Computed values

H interstitial near the Ge(110) interface with GeO₂, 4.8 Å into the amorphous GeO2 from interface 2, bonded to 1 O at charge +1, bonded to 1 O at charge -1, Fermi level at the VBM of Ge, against H2 molecules / HSE (remark: one site in one model; the H stays a proton, with its electrons on the stack's own atoms; its depth differs with its charge; not checked against measurements) / formation energy (charge -1) 1.69 eV
an O vacancy near the interface of SiO2 on the polar faces of 4H-SiC (model 3), 0.6 Å into the amorphous SiO2 from interface 2, the C face, (000-1), of 4H-SiC against SiO2, at a site bonded to 1 C + 1 Si, Fermi level at the VBM of 4H-SiC, against O2 molecules / r²SCAN (remark: one site in one model; not checked against measurements) / formation energy (charge +1) 4.06 eV